Formula & Space group & Functional & Result & measured \\
\hline
Ag$_2$CsBr$_3$ & Immm & HSE06 & crystal density 4.894 g/cm3; average nearest-neighbor distance ⟨d$_{NN}$⟩ 2.908 Å; unit cell dimension a 4.701 Å; cell length b 5.967 Å; c-axis length 14.23 Å; average first-shell bond length around the Br site 2.844 Å & - \\
AlIn$_4$N$_2$Sb$_3$ & R3m & r²SCAN & crystal density 5.783 g/cm3; average nearest-neighbor distance ⟨d$_{NN}$⟩ 2.368 Å; unit cell dimension a 4.095 Å; c-axis length 52.16 Å; mean distance between the antimony site and the 4 closest atoms 2.732 Å & - \\
TaLaCaSrO$_6$ & Cm & HSE06 & crystal density 6.146 g/cm3; average nearest-neighbor distance ⟨d$_{NN}$⟩ 2.116 Å; unit cell dimension a 10.06 Å; cell length b 5.949 Å; c-axis length 5.892 Å; β (conventional cell) 123.6 degrees & - \\
In2GaBSbP3 & Pmm2 & r²SCAN & crystal density 4.886 g/cm3; average nearest-neighbor distance ⟨d$_{NN}$⟩ 2.279 Å; unit cell dimension a 3.955 Å; cell length b 7.767 Å; c-axis length 5.806 Å; nearest-neighbor distance averaged over Sb atoms 2.346 Å & - \\
ordered Zn$_{0.25}$Mg$_{0.75}$ & P-6m2 & r²SCAN & crystal density 2.824 g/cm3; average nearest-neighbor distance ⟨d$_{NN}$⟩ 2.910 Å; unit cell dimension a 3.131 Å; c-axis length 9.577 Å; mean distance between the magnesium site and the 12 closest atoms 3.095 Å & Zn0.25Mg0.75 (amorphous): density = 2.65 g/cm³ (metallic glass) \\
C$_2$HgN$_2$Te$_2$ & P2$_1$/c & HSE06+D3 & crystal density 4.446 g/cm3; average nearest-neighbor distance ⟨d$_{NN}$⟩ 1.634 Å; unit cell dimension a 6.023 Å; cell length b 4.587 Å; c-axis length 13.80 Å; β (conventional cell) 95.74 degrees & - \\
Al$_2$Ti$_6$O & Fm-3m & r²SCAN & crystal density 4.380 g/cm3; average nearest-neighbor distance ⟨d$_{NN}$⟩ 2.286 Å; unit cell dimension a 8.151 Å; mean distance between the aluminum site and the 12 closest atoms 2.883 Å & - \\
NbGaO$_4$ & Pnc2 & r²SCAN & crystal density 5.895 g/cm3; average nearest-neighbor distance ⟨d$_{NN}$⟩ 1.914 Å; unit cell dimension a 4.912 Å; cell length b 4.658 Å; c-axis length 5.580 Å; minimum distance from Ga to any other atom 1.933 Å & - \\
B1 GaSb & - & r²SCAN & crystal density 6.727 g/cm3; average nearest-neighbor distance ⟨d$_{NN}$⟩ 2.870 Å; unit cell dimension a 5.740 Å; mean distance between the antimony site and the 6 closest atoms 2.870 Å & GaSb (zincblende, F-43m): density = 5610 kg/m³ (298 K) \\
Al$_3$AuLa$_3$Si$_2$ & P-62m & r²SCAN & crystal density 6.097 g/cm3; average nearest-neighbor distance ⟨d$_{NN}$⟩ 2.892 Å; unit cell dimension a 7.292 Å; c-axis length 4.441 Å; mean distance between the gold site and the 9 closest atoms 2.869 Å & - \\
HfTaAlC & P-6m2 & r²SCAN & crystal density 10.85 g/cm3; average nearest-neighbor distance ⟨d$_{NN}$⟩ 2.386 Å; unit cell dimension a 3.153 Å; c-axis length 14.16 Å; mean distance between the hafnium site and the 3 closest atoms 2.240 Å & - \\
Bi$_6$ZrHf$_2$Ca$_3$ & C2/m & r²SCAN & crystal density 8.447 g/cm3; average nearest-neighbor distance ⟨d$_{NN}$⟩ 3.052 Å; unit cell dimension a 7.460 Å; cell length b 12.92 Å; c-axis length 7.838 Å; β (conventional cell) 108.5 degrees & - \\
Ga3AlAs3P & R3m & r²SCAN & crystal density 4.608 g/cm3; average nearest-neighbor distance ⟨d$_{NN}$⟩ 2.419 Å; unit cell dimension a 3.972 Å; c-axis length 38.91 Å; mean distance between the phosphorus site and the 4 closest atoms 2.402 Å & - \\
CdMg$_6$O$_7$ & Immm & r²SCAN & crystal density 4.437 g/cm3; average nearest-neighbor distance ⟨d$_{NN}$⟩ 2.092 Å; unit cell dimension a 3.012 Å; cell length b 4.310 Å; c-axis length 21.34 Å; mean distance between the cadmium site and the 6 closest atoms 2.263 Å & - \\
AlTiHf$_2$C$_4$ & Pmmm & GGA-PBEsol & crystal density 8.895 g/cm3; average nearest-neighbor distance ⟨d$_{NN}$⟩ 2.211 Å; unit cell dimension a 3.175 Å; cell length b 4.425 Å; c-axis length 6.377 Å; mean distance between the titanium site and the 6 closest atoms 2.209 Å & - \\
ordered Sr$_{0.75}$Ca$_{0.25}$Sb$_2$ & Cm & GGA-PBEsol & crystal density 5.963 g/cm3; average nearest-neighbor distance ⟨d$_{NN}$⟩ 3.062 Å; unit cell dimension a 9.543 Å; cell length b 8.629 Å; c-axis length 9.057 Å; β (conventional cell) 107.5 degrees & - \\